Calculated properties

crystal; system; functional; remark; transition level above valence band of 4H-SiC (0/-2) [eV]
near-interface H-decorated B_C defect in the polar-face SiO2/4H-SiC stack; distance from interface 1 6.4 Å, within 4H-SiC, (0001) Si-face in contact with SiO2; HSE; "one site in one model; the passivant doesn't stay bonded at the defect; this method missed its lab check"; 2.79